Task: estimate the r²SCAN result for Mg5PdAu6 in Immm.
Answer: volume per atom 17.1 Å³/atom

Task: estimate the r²SCAN result for V5Mo4Ni in P4/mmm.
Answer: unscreened Drude plasma energy 5.02 eV, lowest unscreened intraband plasma energy over electric-field directions 4.08 eV, energy of the lowest-lying plasmon 11.55 eV, plasmonic quality factor −ε1/ε2 at 633 nm 0.15, absorptance averaged over the solar spectrum in the opaque limit 33 % and luminous transmittance of a 10 nm thick film 16 %

Q: What does r²SCAN give for K2PtU3O12 in R-3m?
A: The me* is 18.00 m₀.

Q: What does r²SCAN+rVV10 give for Tl2BiScTe4 in P2/m?
A: The average volume of thallium atoms by Bader partitioning is 31.7 Å^3, the average volume of bismuth atoms by Bader partitioning is 26.1 Å^3, the average volume of scandium atoms by Bader partitioning is 12.4 Å^3 and the average volume of tellurium atoms by Bader partitioning is 40.7 Å^3.

Q: What does r²SCAN give for Sc2Pd5Pt in Pbam?
A: The electronic density of states at the Fermi level N(EF) is 0.65 per eV per atom.

Q: What does r²SCAN give for Ru2AuZn9 in P4/mmm?
A: The bulk modulus B is 139 GPa.

Q: What does r²SCAN give for TiPd3 in P63/mmc?
A: The worst-axis resistivity scaling figure of merit ρ0 × λ is 34.8 ×10⁻¹⁶ Ω m².

Task: estimate the r²SCAN result for LaMg4Ag2 in P42/mnm.
Answer: imaginary dielectric function ε2 (interband only) at 0.5 eV 96, imaginary dielectric function ε2 (interband only) at 0.75 eV 67, imaginary dielectric function ε2 (interband only) at 1 eV 44, imaginary dielectric function ε2 (interband only) at 1.25 eV 32, imaginary dielectric function ε2 (interband only) at 1.5 eV 28 and imaginary dielectric function ε2 (interband only) at 2 eV 19

Task: estimate the r²SCAN result for V2IrGe in P21/m.
Answer: worst-axis resistivity scaling figure of merit ρ0 × λ 40.8 ×10⁻¹⁶ Ω m²

Q: What does r²SCAN+rVV10 give for C16H16Cl2N2O3 in P-1?
A: The mean net atomic charge of C from Bader analysis is 0.23 e, the mean net atomic charge of H from Bader analysis is 0.13 e, the mean net atomic charge of O from Bader analysis is -1.20 e, the mean net atomic charge of N from Bader analysis is -0.83 e and the mean net atomic charge of Cl from Bader analysis is -0.25 e.

Q: What does r²SCAN give for Ti2Ni9Zn in P4/mmm?
A: The number of 3d electrons per titanium atom in filled states is 3.0, the mean energy of the filled titanium 3d states measured from the Fermi level is -2.73 eV, the number of 3d electrons per nickel atom in filled states is 8.9, the mean energy of the filled nickel 3d states measured from the Fermi level is -2.05 eV, the number of 3d electrons per zinc atom in filled states is 10 and the mean energy of the filled zinc 3d states measured from the Fermi level is -7.20 eV.

Q: What does r²SCAN give for CaY in R-3m?
A: The μ_Y is 0.35 μ_B.